First-principles data

Q: What does GGA-PBE give for TaSnSi8C10 in R3m?
A: The density of states within about 0.4 eV of the Fermi energy is 0.101 states/eV per atom.

Q: What does LDA give for Ba4Sb3 in No. 220 (remark: doubtful)?
A: The density of states within about 0.4 eV of the Fermi energy is 0.627 states/eV per atom.

Q: What does GGA-PBE give for L12 MnPt3 in Pm-3m (spins alternating (001) planes)?
A: The density of states within about 0.4 eV of the Fermi energy is 0.877 states/eV per atom and the largest atomic spin magnetic moment is 3.712 μ_B.
In the lab, MnPt3 (Cu3Au type, Pm-3m) shows an ordered moment of 3.64 μB (for Mn, ordered state).

Q: What does LDA give for Sn5MgSe6 in P4mm?
A: The density of states within about 0.4 eV of the Fermi energy is 0.257 states/eV per atom.

Task: estimate the GGA-PBEsol result for CoAuTe4 in No. 14.
Answer: density of states within about 0.4 eV of the Fermi energy 0.515 states/eV per atom

Q: What does GGA-PBE give for HfNb3O8 in No. 71 (biaxially strained by -2% in the (001) plane)?
A: The density of states within about 0.4 eV of the Fermi energy is 0.489 states/eV per atom, the E_strain is 16.37 meV atom⁻¹ and the mean in-plane stress (negative in compression) is -11.19 GPa.

Q: What does r²SCAN give for In3Cu5O4 in No. 12?
A: The density of states within about 0.4 eV of the Fermi energy is 0.211 states/eV per atom.

Q: What does GGA-PBE give for CrGa4 in No. 12 (biaxially strained by +2% in the (001) plane)?
A: The density of states within about 0.4 eV of the Fermi energy is 0.499 states/eV per atom, the largest atomic spin magnetic moment is 2.587 μ_B, the E_strain is 3.958 meV atom⁻¹ and the mean in-plane stress (negative in compression) is 1.936 GPa.

Q: What does GGA-PBE give for SnSi5C3Ge3 in No. 156?
A: The density of states within about 0.4 eV of the Fermi energy is 0.118 states/eV per atom.

Q: What does GGA-PBEsol give for TaMo2C3 in No. 187?
A: The density of states within about 0.4 eV of the Fermi energy is 0.402 states/eV per atom.

Task: estimate the LDA result for perovskite CdVO3.
Answer: density of states within about 0.4 eV of the Fermi energy 0.469 states/eV per atom and largest atomic spin magnetic moment 0.000 μ_B

Q: What does LAK give for ZrMn4Al8 in No. 139 (at a pressure of 6 GPa)?
A: The density of states within about 0.4 eV of the Fermi energy is 0.459 states/eV per atom.

Q: What does GGA-PBE give for VO2 in I41/amd?
A: The density of states within about 0.4 eV of the Fermi energy is 0.624 states/eV per atom, the spin polarization around the Fermi energy is 97.71 %, the largest atomic spin magnetic moment is 1.067 μ_B and the ΔE relative to Pnma is 18.66 meV atom⁻¹.

Q: What does GGA-PBEsol give for Au2CuSn3 in C2/m (-2% uniaxial strain along [010])?
A: The density of states within about 0.4 eV of the Fermi energy is 0.358 states/eV per atom and the uniaxial tensile stress (negative in compression) is -0.829 GPa.

Q: What does GGA-PBEsol give for Fe9PtSn2 in No. 65?
A: The density of states within about 0.4 eV of the Fermi energy is 0.912 states/eV per atom, the spin polarization around the Fermi energy is -35.26 % and the largest atomic spin magnetic moment is 2.350 μ_B.

Q: What does GGA-PBE give for Mn2PBr in No. 187 (same cell size and shape as Cu2PBr)?
A: The density of states within about 0.4 eV of the Fermi energy is 0.693 states/eV per atom, the spin polarization around the Fermi energy is -42.01 % and the largest atomic spin magnetic moment is 4.222 μ_B.

Q: What does vdW-DF-C09 give for TaNbW2Te8 in No. 187?
A: The density of states within about 0.4 eV of the Fermi energy is 0.444 states/eV per atom.

Q: What does GGA-PBE give for HgBa2Ca2Cu3O8 in No. 123 (biaxially strained by -0.5% in the (001) plane) (remark: doubtful: the average over energy may be far from the value at the Fermi level itself, and can even change the other way)?
A: The density of states within about 0.4 eV of the Fermi energy is 0.147 states/eV per atom.

Task: estimate the GGA-PBEsol result for PdTeSe in No. 14.
Answer: density of states within about 0.4 eV of the Fermi energy 0.562 states/eV per atom

Q: What does LDA give for NbW3S7Se in No. 6 (biaxially strained by +1% in the (001) plane) (remark: doubtful: the average over energy may be far from the value at the Fermi level itself, and can even change the other way)?
A: The density of states within about 0.4 eV of the Fermi energy is 0.231 states/eV per atom.

Task: estimate the revPBE result for HfTiGe2 in Pmmn.
Answer: density of states within about 0.4 eV of the Fermi energy 0.500 states/eV per atom

Q: What does GGA-PBEsol give for PtS2 in Pa-3?
A: The density of states within about 0.4 eV of the Fermi energy is 0.636 states/eV per atom.

Task: estimate the r²SCAN result for SnTe2 in No. 205.
Answer: density of states within about 0.4 eV of the Fermi energy 0.447 states/eV per atom

Q: What does GGA-PBEsol give for Fe9NiPtPd in No. 6?
A: The density of states within about 0.4 eV of the Fermi energy is 1.010 states/eV per atom, the spin polarization around the Fermi energy is -47.36 % and the largest atomic spin magnetic moment is 2.722 μ_B.

Task: estimate the r²SCAN result for Nb4CoSi in P4/mcc.
Answer: density of states within about 0.4 eV of the Fermi energy 0.843 states/eV per atom

Task: estimate the LDA result for K3BiNb2O9 in P4mm (remark: doubtful).
Answer: density of states within about 0.4 eV of the Fermi energy 0.163 states/eV per atom

Task: estimate the GGA-PBEsol result for GeTaCSn in No. 156 (at a pressure of 6 GPa).
Answer: density of states within about 0.4 eV of the Fermi energy 0.466 states/eV per atom

Q: What does PBE+D3(BJ) give for ZrTi2SnS8 in No. 12?
A: The density of states within about 0.4 eV of the Fermi energy is 0.155 states/eV per atom.

Task: estimate the r²SCAN+SOC result for Ag11CuSn4 in No. 42 (biaxially strained by +3% in the (010) plane).
Answer: density of states within about 0.4 eV of the Fermi energy 0.257 states/eV per atom

Q: What does GGA-PBEsol give for CuRh2O4 in No. 227 (under uniaxial strain of -1.5% in the [110] direction) (remark: doubtful)?
A: The density of states within about 0.4 eV of the Fermi energy is 0.640 states/eV per atom, the spin polarization around the Fermi energy is -27.33 % and the uniaxial tensile stress (negative in compression) is -1.090 GPa.

Q: What does revPBE give for W2Sn2SSe7 in P3m1?
A: The density of states within about 0.4 eV of the Fermi energy is 0.242 states/eV per atom.

Q: What does rSCAN give for ZnNb2Se6 in No. 136?
A: The density of states within about 0.4 eV of the Fermi energy is 0.426 states/eV per atom.